1. AuMn2Zn (I-4m2): r²SCAN (remark: not the ground state) E_form -0.1 eV atom⁻¹
2. C2Mo4PSi (P-6m2): PBEsol E_form -0.2 eV atom⁻¹
3. InPt3 (Cmmm): PBEsol E_form -0.3 eV atom⁻¹
4. MnNa2O2 (P-3m1): PBEsol E_form -1.3 eV atom⁻¹
5. Cd3TeS2 (C2): optB88-vdW E_form -0.6 eV atom⁻¹
6. Bi2In2O3S3 (P1): rev-vdW-DF2 (remark: doubtful: it includes the strain energy of another functional's geometry) E_form -0.9 eV atom⁻¹
7. BaMnSi (P4/nmm): r2SCAN+D3(BJ) E_form -0.4 eV atom⁻¹
8. CsSbTeO6 (P312): HSE06 (remark: doubtful: it includes the strain energy of another functional's geometry) E_form -1.4 eV atom⁻¹
9. Pb3Sn2S5 (R-3m): MS-B86bl (remark: doubtful: it includes the strain energy of another functional's geometry) E_form -0.4 eV atom⁻¹
10. Mg2P2Sr (I4/mmm): PBEsol E_form -0.8 eV atom⁻¹
11. SSn2Te3 (Cm): optB86b-vdW (remark: doubtful: it includes the strain energy of another functional's geometry) E_form -0.1 eV atom⁻¹
12. Lu3O8Y (Cm): HSE06 E_form -3.0 eV atom⁻¹